Computed values

the reaction MoF4* → MoF3* + F* on Mo(110)
functional: rev-vdW-DF2
r(Mo···F) of the scissile bond in the transition structure: 2.97 Å
magnitude of the imaginary frequency at the transition state in the rigid-slab approximation: 81 cm^-1
net QTAIM charge on the adsorbate in the transition state: -1.72 e
zero-point energy correction to the forward activation energy: -0.02 eV

elementary step MoF2* + H* → MoF* + HF* on hexagonal MoSi2(10-11) with Si termination
functional: rev-vdW-DF2
remark: the saddle is only one stage's, and another may be higher; DFT didn't follow the whole path
r(Mo···F) of the scissile bond in the transition structure: 2.95 Å
TS F···H distance (bond formation): 0.95 Å
magnitude of the imaginary frequency at the transition state in the rigid-slab approximation: 49 cm^-1
net QTAIM charge on the adsorbate in the transition state: 0.12 e
zero-point energy correction to the forward activation energy: 0.04 eV

formation of Mo(NH2)F* and HF* from Mo(NH2)F2* and H* on the (001) facet of β-Mo2N terminated by both molybdenum and nitrogen
functional: rev-vdW-DF2
r(Mo···F) of the scissile bond in the transition structure: 3.47 Å
TS F···H distance (bond formation): 1.15 Å
magnitude of the imaginary frequency at the transition state in the rigid-slab approximation: 635 cm^-1
net QTAIM charge on the adsorbate in the transition state: -0.91 e
zero-point energy correction to the forward activation energy: -0.07 eV

MoF_ads → Mo_ads + F_ads on Mo5Si3(110), Si-terminated
functional: rev-vdW-DF2
r(Mo···F) of the scissile bond in the transition structure: 4.12 Å
magnitude of the imaginary frequency at the transition state in the rigid-slab approximation: 100 cm^-1
net QTAIM charge on the adsorbate in the transition state: -0.77 e
zero-point energy correction to the forward activation energy: -0.02 eV